Simulation summary

With DFT-PBEsol, we obtain for Ni4PtCoMn4 (space group P4/m) (remark: not the ground state) a mean atomic volume of 12 Å^3/atom.